First-principles data

Co2Ni3Pt3Al4 in Pm / r²SCAN / average volume per atom 12.9 Å³ per atom